PBE gives Pb$_2$YTaS$_6$ [C2/m] a density of 5.904 g/cm³, a mean distance to the nearest neighbour of 2.570 Å, a lattice constant a of 11.94 Å, a lattice constant b of 7.073 Å, a lattice constant c of 7.118 Å and a β of the conventional cell of 124.9 °.
r2SCAN+SOC predicts that Hf3SnO8 [I-42m] has a calculated band gap of 4.46 eV.
LDA predicts that SbAs7 [Pm] (+1% biaxial strain in the (100) plane) (remark: doubtful) has a density of states within about 0.2 eV of the Fermi level of 0.104 states/eV per atom.
r²SCAN predicts that TiSnS$_4$ [P3m1] (at p = 1.5 GPa) has a calculated smallest direct gap of 0.654 eV.
optB88-vdW gives SbSeS [C2/m] an electron effective mass of 0.27 electron masses.
PBE gives ScAg2 [I4/mmm] (+1.5% uniaxial strain along [110], other dimensions held) (remark: without LO-TO splitting) a highest zone-center phonon of 199 cm⁻¹.
PET-OMat-S (machine-learned potential) gives TiMo$_3$ [Fm$\bar{3}$m] a volume of 15.7 Å³ per atom.
PBEsol predicts that Co7PtPd6 [P4/mmm] has a magnetic moment of 1.15 μB per atom.